First-principles data

Calculations on MgIr4ZnGa2 [P4/mmm] with DFT (r2SCAN) yield an elastic constant (C11) of 378 GPa, an elastic constant (C12) of 137 GPa, an elastic constant (C13) of 160 GPa, an elastic constant (C33) of 352 GPa, an elastic constant (C44) of 121 GPa and an elastic constant (C66) of 95.9 GPa.
With DFT (r2SCAN), we obtain for Sc10PdAg3 [P63/mmc] an absorption of a small sphere in water (400 to 700 nm) of 21 μm²/μm³ and an absorption of a small sphere in water (700 to 1350 nm) of 5.0 μm²/μm³.
With DFT (r2SCAN), we obtain for CsRbF3 [Cm] a net moment of 0.20 μB/atom.
Calculations on La3Sc2Ga4 [C2/m] with DFT (r2SCAN) yield a nearest neighbours (Ga–Ga) of 2.66 Å, a nearest neighbours (Sc–Ga) of 2.74 Å and a nearest neighbours (La–Ga) of 3.19 Å.
With DFT (r2SCAN), we obtain for Ti3VMo4 [Immm] an interband ε2 (3 eV) of 19 and an interband ε2 (5 eV) of 15.
With r²SCAN+rVV10, we obtain for Zr2BiSb [P63/mmc] an interband ε2 (3 eV) of 16 and an interband ε2 (5 eV) of 9.0.
Calculations on Dy4Sb3 [I-43d] with r²SCAN+rVV10 (remark: metallic, and in good metals electrons carry most of the heat) yield an electronic thermal conductivity by Wiedemann Franz at 300 K (r2SCAN) of 6.0 W/(m K), a bulk over shear modulus of 2.11, a longitudinal sound speed of 3.72 km/s, a transverse sound speed of 2.00 km/s, a mean sound speed of 2.24 km/s, a Debye temperature of 222 K and a minimum lattice thermal conductivity of 0.48 W/(m K).
Calculations on Hf2TiRh [P4/mmm] with DFT (r2SCAN) yield an electrons per atom (filled shells, Hf 5d) of 3.0, a band centre from the Fermi level (filled shells, Hf 5d) of -2.13 eV, an electrons per atom (filled shells, Ti 3d) of 3.0, a band centre from the Fermi level (filled shells, Ti 3d) of -1.20 eV, an electrons per atom (filled shells, Rh 4d) of 8.2 and a band centre from the Fermi level (filled shells, Rh 4d) of -3.10 eV.
Calculations on LaVOTe2 [C2/m] with DFT (r2SCAN) yield a field gradient Vzz (La) of 13.6 ×10²¹ V/m², a field gradient's asymmetry (La) of 0.52, a quadrupole coupling size (La) of 67.7 MHz, a highest NQR line (La) of 14.1 MHz, a field gradient Vzz (O) of 1.94 ×10²¹ V/m² and a field gradient's asymmetry (O) of 0.90.
Calculations on CuBi2 [C2/m] with r²SCAN+rVV10 yield a resistivity times mean free path along worst axis of 20.4 ×10⁻¹⁶ Ω m².
With DFT (r2SCAN), we obtain for BaPd3In [Imma] a field gradient Vzz (Ba) of 0.36 ×10²¹ V/m², a field gradient's asymmetry (Ba) of 0.71, a quadrupole coupling size (Ba) of 2.04 MHz, a highest NQR line (Ba) of 1.10 MHz, a field gradient Vzz (In) of -23.1 ×10²¹ V/m² and a field gradient's asymmetry (In) of 0.00.
With r²SCAN+rVV10, we obtain for La4PS3 [Pm-3m] an interband ε2 (3 eV) of 3.4 and an interband ε2 (5 eV) of 4.8.
With DFT (r2SCAN), we obtain for HfNi2ZnAl4 [I4/mmm] a quadrupole coupling size (Ni) of 6.79 MHz, a highest NQR line (Ni) of 3.40 MHz, a field gradient Vzz (Zn) of 5.25 ×10²¹ V/m², a field gradient's asymmetry (Zn) of 0.00, a quadrupole coupling size (Zn) of 15.5 MHz and a highest NQR line (Zn) of 4.64 MHz.
With DFT (r2SCAN), we obtain for Au3Sb [Pmmn] a nearest neighbours (Au–Au) of 2.77 Å and a nearest neighbours (Au–Sb) of 2.84 Å.
With DFT (r2SCAN), we obtain for NbCoIrZn [F-43m] a states at Fermi level with spin-orbit coupling of 0.34 per eV per atom and a cohesive energy with spin-orbit coupling of 5.10 eV/atom.
Calculations on CsMnInF6 [Imma] with hybrid DFT (HSE06) yield a computed least direct gap of 3.56 eV.